* orthorhombic PdSe2 in Pbca: r2SCAN+rVV10 net moment 0.00 μB per atom
* Cu7S3Cl4 in R3: DFT-r2SCAN net moment 0.00 μB per atom
* BiSnSe3 in P21/m: r2SCAN+rVV10 net moment 0.00 μB per atom
* FeInO3 in Pnma: r2SCAN+U net moment 0.00 μB per atom
* PaSn2Ge in P4/mmm: DFT-r2SCAN net moment 0.00 μB per atom
* CaMgScN2 in P3m1: DFT-r2SCAN net moment 0.00 μB per atom
* orthorhombic YFeO3 in Pnma: r2SCAN+U net moment 0.00 μB per atom
* gamma-BiB3O6 in P21/c: DFT-r2SCAN net moment 0.00 μB per atom